* trirutile V₂WO₆: r2SCAN+U C11 309 GPa, C12 210 GPa, C13 157 GPa, C33 373 GPa, C44 87.1 GPa, C66 229 GPa
* RbBiMgSe₃ (P2₁/m): r2SCAN+rVV10 minimum Mg–Se interatomic distance 2.55 Å, minimum Bi–Se interatomic distance 2.75 Å, minimum Rb–Se interatomic distance 3.45 Å
* Ba6Pd2TlBr3 (C2/m): r2SCAN+rVV10 worst-axis ρ0λ 198 ×10⁻¹⁶ Ω m²
* Cd2P3Cl (C2/c): r2SCAN hull distance 2 meV/atom, cohesive energy (E_coh) 2.76 eV/atom, density 4.32 g/cm3
* Hf₃As (C2/c): r2SCAN interband ε2 at 3 eV 14, interband ε2 at 5 eV 9.0
* NdNiGe₃ (Cmmm): r2SCAN (remark: metallic, and in good metals electrons carry most of the heat) Wiedemann–Franz electronic thermal conductivity at 300 K 24 W/m-K, B/G 1.43, compressional wave velocity 5.15 km/s, transverse sound velocity 3.10 km/s, average sound speed v_avg 3.43 km/s, θD 385 K, amorphous limit of the lattice thermal conductivity 0.90 W/m-K
* Zr₂Mo₄Ga₃C₃ (C2/c): r2SCAN (remark: metallic, and in good metals electrons carry most of the heat) B/G 1.81, compressional wave velocity 6.28 km/s, transverse sound velocity 3.54 km/s, average sound speed v_avg 3.94 km/s, θD 486 K, amorphous limit of the lattice thermal conductivity 1.3 W/m-K
* KNp2S4 (P2/m): r2SCAN+rVV10 formation energy per atom -1.89 eV/atom
* CuAu-I ordered InGaAs₂: r2SCAN+rVV10 shifted to the HSE06 gap ordinary refractive index at 589 nm 3.86, refractive index along the c axis at 589 nm 3.89
* Y₃SbAs₂ (P-3m1): r2SCAN+rVV10 unscreened intraband plasma energy 2.23 eV, minimum principal-axis bare plasma energy ħω_p,min 2.13 eV, energy of the lowest-lying plasmon 15.92 eV, opaque-surface solar absorptance α_sol 62 %, visible light transmission (VLT) through a 10 nm film 35 %, spectral width of the hyperbolic regime 0.00 eV
* ZnO (R3m): r2SCAN C11 212 GPa, C12 129 GPa, C13 110 GPa, C33 228 GPa, C44 37.0 GPa, C14 7.7 GPa
* ZrCr₂ (Cmcm): r2SCAN total magnetic moment per atom 0.03 Bohr magnetons per atom